Calculated properties

O(ads) on Ir(111) with an existing CH coverage of 3.9 nm⁻², surface cell area 1.03 nm²; rev-vdW-DF2; smallest bond length between O of the adsorbate and Ir of the surface 2.06 Å
H2O adsorbed on bare IrO2(110), coverage 0.83 per nm², intact; vdW-DF2 (remark: the thin slab distorts); shortest O_ads–Ir_surf bond distance 2.19 Å